r²SCAN gives an ordered alloy with Ge on 1 of 32 Si sites in Si (Fd-3m) (neutral Si31Ge cell of symmetry I-43m, in tension along [111], other stresses relaxed) an interatomic distance for the most elongated Si–Si neighbor pair under 12.5% tensile strain of 2.610 Å, an interatomic distance for the most elongated Si–Si neighbor pair under 15% tensile strain of 2.680 Å, an interatomic distance for the most elongated Si–Si neighbor pair under 17.5% tensile strain of 2.757 Å, an interatomic distance for the most elongated Si–Si neighbor pair under 20% tensile strain of 2.841 Å and an interatomic distance for the most elongated Si–Si neighbor pair under 22.5% tensile strain of 2.943 Å.
r²SCAN predicts that tetragonal WSi2 (I4/mmm) (C11b, (110) biaxial tension, in-plane ε_1 = ε_2, out-of-plane σ_3 = 0) (remark: past the first instability in r2SCAN) has a separation r(Si–Si) of the neighboring atoms pulled apart most when biaxially strained by 10% of 2.934 Å, a separation r(Si–Si) of the neighboring atoms pulled apart most when biaxially strained by 12% of 2.999 Å, a separation r(Si–Si) of the neighboring atoms pulled apart most when biaxially strained by 14% of 3.069 Å, a separation r(Si–Si) of the neighboring atoms pulled apart most when biaxially strained by 16% of 3.139 Å and a separation r(Si–Si) of the neighboring atoms pulled apart most when biaxially strained by 18% of 3.216 Å.